| Formula | Symmetry | Case | Theory | Result |
|---|---|---|---|---|
| orthorhombic Al3Ni3Co | Imm2 | (100) surface, 5.3 Å film | GGA-PBEsol | vacuum work function 4.41 eV |
| MgHg2SeTe2 | Cm | - | HSE06 hybrid DFT | calculated band gap 0.81 eV |